Simulation summary

We ran PBE on Mg3CuO4 (space group P2/m) and found that its longitudinal sound velocity vl (polycrystalline) is 7.707 km/s, its vt (polycrystal) is 4.230 km/s and its Debye temperature ΘD from the average sound velocity is 660.1 K.